Formula	Symmetry	Theory	Remark	Highest zone-center phonon frequency [cm-1]
tetragonal PbCu7	I4/mmm, no. 139	MACE-MPA-0 (machine-learned potential)	without LO-TO splitting	210
orthorhombic C7Br9N	Fdd2, no. 43	PET-OMAD-S+D3(BJ) (machine-learned potential)	without LO-TO splitting	1523
tetragonal Ni2PdPt2Co5	P4/mmm, no. 123	EAM (force field)	without LO-TO splitting	291
cubic trimanganese silicide	Pm-3n, no. 223	DFT (PBEsol)	without LO-TO splitting	404